Within PBEsol ΔSCF on r2SCAN+rVV10 geometries, a surface Ru atom (bonded to 9 Ru, and to N of the adsorbate; 0.1 Å above the adsorbate-free surface's top heavy atom) beside intact adsorbed HNEtMe on bare Ru(0001) surface (θ = 0.99 nm⁻²) (remark: its lab check passed, but had no case like this) is found to have a Ru 3d5/2 core-level binding energy (CLBE, Fermi-level reference, aligned to one measured peak) of 279.85 eV and a Ru 3d5/2 binding energy shift relative to the substrate peak of -0.14 eV. Within HSE06 ΔSCF on r2SCAN+rVV10 geometries, a Ru atom (bonded to 4 O, and to 2 O of the surface) of intact adsorbed RuO4 on hydroxylated m-HfO2(-111) with 2.3 terminal OH, 2.3 bridging OH and 2.3 H2O per nm² (θ = 0.76 nm⁻²) (remark: its lab check passed, but had no case like this; its calibration, in a metal, may not carry over; a bond of the surface opens; less sure, as electrons probably drifted into a level that the hole pulls down; functionals disagree widely; less sure for a transition metal in a compound) is found to have a Ru 3d5/2 BE (vs. E_vac of the adsorbate-free surface, one-point calibration to experiment) of 293.01 eV.